Computed values

r2SCAN meta-GGA gives Ga-site W with added F close to the a-HfO2/a-InGaZnO4 interface (1.4 Å into the amorphous InGaZnO4 from interface 1) (remark: one site in one model; includes a wider rearrangement of the stack; not checked against measurements) a DFT reaction energy of passivation against F2 molecules, E_F at mid-gap in amorphous InGaZnO4 (negative values exothermic) of -1.73 eV and a passivation reaction energy with HF as source and 1/2 H2 as by-product, E_F at mid-gap of amorphous InGaZnO4 (negative if exothermic) of 1.09 eV.